First-principles data

formula  symmetry  case  functional  remark  result
Sn₂Cd₂Sr  #11  -  PBEsol  -  lowest zone-center optical phonon frequency (negative if imaginary) 26.79 cm⁻¹
C14 Co₃Mo₂Si  -  -  PET-OMat-S (machine-learned potential)  -  G_VRH 134.6 GPa; Hill Young's modulus EH 338.3 GPa; C11 420.8 GPa; C12 127.9 GPa; C13 139.6 GPa; C33 435.2 GPa
Sc8Au6ZnIn  C2/m  -  PBEsol  -  formation energy from the elements -0.73 eV/atom
SnMg₄S₂Se₃  #166  -  PBEsol  -  average volume per atom 20.4 A^3/atom
CuCo₄Ti  #216  -  PBEsol  -  average volume per atom 11.5 A^3/atom
C₂H₁₂F₆N₆Ti  #12  -  vdW-DF-cx  -  calculated lowest direct bandgap 2.916 eV
Al₆Ga₂Fe  #189  -  HSE06  -  net spin moment 0.06 Bohr magnetons per atom
Mg₂Pb₃Se₅  #166  lattice fixed to that of Pb₃Cd₂Se₅  r²SCAN  -  me* 0.31 m_0
CoCdF₅  #71  strained +3.6% in shear between [010] and [001]  HSE06  -  average nearest-neighbor distance 1.933 Å; shortest bond length from Co to its first coordination sphere 1.833 Å; first-shell Co bond distance (max.) 1.960 Å
C₇H₆IN₃O₄S₂  #1  -  r²SCAN+D3(BJ)  -  average volume per atom 11.7 A^3/atom
SiGe  #160  -  WC  doubtful: it includes the strain energy of another functional's geometry  ΔE relative to the P4322 configuration 1.788 meV atom⁻¹
K2TeBr4I2  C2/m  -3% biaxial strain in the (010) plane, other dimensions held  vdW-DF-cx  -  calculated energy gap 1.74 eV
ZnCdMgSe₂S  #1  P1 ordering, 56% unlike pairs  r²SCAN  -  average volume per atom 24.6 A^3/atom
AgCuNi₁₂Ir₂  #65  -  PBEsol+DMFT  -  highest long-lived on-site d-electron moment in the paramagnetic (PM) phase 0.310 μB; largest instantaneous d-electron local moment 1.046 μB; m*/m_band 1.900
ZnNiCr₂  #123  -  PBEsol  -  DOS near EF (about ±0.4 eV) 0.768 states/eV per atom; maximum atom-resolved spin moment 1.862 μB; magnetocrystalline anisotropy energy (positive for an easy axis) -0.037 meV atom⁻¹; E_MCA/V (easy axis positive) -0.505 MJ/m³; local orbital moment on the most magnetic species -0.008 μB; G_VRH 52.62 GPa
Zn₃Ag₅  #123  -  r²SCAN  -  average volume per atom 16.1 A^3/atom